DFT results

According to r2SCAN ΔSCF, S on C's site next to interstitial N in 4H-SiC (space group P63mc) (4H polytype, charge -1, on the C site with 4 Si at 1.88 to 1.90 Å, atom: S with 4 Si at 2.08 to 2.28 Å and 1 N at 2.36 Å, part of the defect) (remark: such values missed their lab check, which had only other elements) has a core-level S 2p binding-energy shift (relative to S on C's site at charge +2) of -2.21 eV, an initial-state part of the S 2p shift (relative to S on C's site at charge +2) of -2.20 eV and a final-state (screening) part of the S 2p shift (relative to S on C's site at charge +2) of -0.01 eV.
At the r2SCAN ΔSCF level, Be on Ga's site next to S on As's site in CuAu-I ordered InGaAs2 (space group P-4m2) (In and Ga in alternate (001) planes (the real alloy is mostly random), charge 0, atom: S with 1 Be at 2.31 Å, 1 Ga at 2.51 Å and 2 In at 2.64 Å, part of the defect) (remark: such values missed their lab check, which had only other elements; one k-point can split like atoms by about 0.3 eV) shows a core-level S 2p binding-energy shift (relative to S on As's site at charge +1) of -0.24 eV, an initial-state part of the S 2p shift (relative to S on As's site at charge +1) of -0.32 eV and a final-state (screening) part of the S 2p shift (relative to S on As's site at charge +1) of 0.08 eV.
At the PBEsol ΔSCF on r2SCAN geometries level, S on P's site next to a vacancy of In in zinc-blende InP (space group F-43m) (charge -2, atom: S with 3 In at 2.55 Å, part of the defect) (remark: such values missed their lab check, which had only other elements; one k-point can split like atoms by about 0.3 eV) shows a core-level S 2p binding-energy shift (relative to S on P's site at charge +1) of -1.16 eV.
According to HSE06 ΔSCF on HSE06+D3(BJ) geometries, an S atom (bonded to 3 Mo at 2.38 to 2.40 Å; 2.2 Å from the defect's centre; 1.6 Å into the monolayer MoS2 from the interface) at an S vacancy with added 2 F (charge 0; 0.8 Å into the monolayer MoS2 from the interface) in a stack of SiO2 (amorphous) on MoS2 (monolayer) (remark: atoms' shifts narrowly missed their lab check; one small model of the interface) has a core-level S 2p binding-energy shift (relative to the mean line inside the monolayer MoS2 without the defect) of 0.06 eV.
According to HSE06 ΔSCF on r2SCAN geometries, a S–Li defect pair (S_O–Li_i) in beta-gallia (space group C2/m) (charge +1, on the O site with 3 Ga at 1.84 to 1.94 Å, atom: S with 3 Ga at 2.17 to 2.29 Å and 1 O at 2.81 Å, part of the defect) (remark: such values missed their lab check, which had only other elements) has a core-level S 2p binding-energy shift (relative to S on O's site at charge 0) of 0.35 eV.
According to PBEsol ΔSCF on r2SCAN geometries, a S–S defect pair (S_C–S_C) in diamond (carbon) (charge -2, atom: S with 5 C at 1.79 to 1.94 Å and 1 S at 2.34 Å, part of the defect) (remark: such values missed their lab check, which had only other elements; one k-point can split like atoms by about 0.3 eV) has a core-level S 2p binding-energy shift (relative to S on C's site at charge +2) of -6.66 eV.
According to HSE06 ΔSCF on r2SCAN geometries, a S–vacancy defect pair (S_N–V_B) in cubic boron nitride (BN) (space group F-43m) (charge -2, atom: S with 3 B at 1.79 Å, part of the defect) (remark: such values missed their lab check, which had only other elements) has a core-level S 2p binding-energy shift (relative to S on N's site at charge +1) of -3.89 eV.
At the PBEsol ΔSCF on r2SCAN geometries level, Mo on W's site next to a vacancy of S in 2H-WS2 (space group P63/mmc) (2H polytype, at the measured lattice, charge 0, atom: S with 2 W at 2.36 Å and 1 Mo at 2.37 Å, 2.4 Å from the defect) (remark: such values missed their lab check, which had only other elements) shows a core-level S 2p binding-energy shift (relative to the perfect crystal) of -0.13 eV.
At the HSE06 ΔSCF on HSE06+D3(BJ) geometries level, an S atom (bonded to 3 Mo at 2.35 to 2.36 Å; 3.2 Å from the defect's centre; 1.5 Å into the monolayer MoS2 from the other interface) at an S vacancy (charge 0; 1.5 Å into the monolayer MoS2 from the interface) in a stack of HfO2 (amorphous) on MoS2 (monolayer) (remark: atoms' shifts narrowly missed their lab check; one small model of the interface) shows a core-level S 2p binding-energy shift (relative to the mean line inside the monolayer MoS2 without the defect) of -0.14 eV.
At the r2SCAN ΔSCF level, C on O's site next to S on O's site in monoclinic HfO2 (space group P21/c) (charge +2, on the O site with 3 Hf at 2.04 to 2.14 Å, atom: S with 1 C at 1.84 Å and 6 Hf at 2.41 to 3.35 Å, part of the defect) (remark: such values missed their lab check, which had only other elements) shows a core-level S 2p binding-energy shift (relative to S on O's site at charge 0) of 1.76 eV, an initial-state part of the S 2p shift (relative to S on O's site at charge 0) of 1.86 eV and a final-state (screening) part of the S 2p shift (relative to S on O's site at charge 0) of -0.10 eV.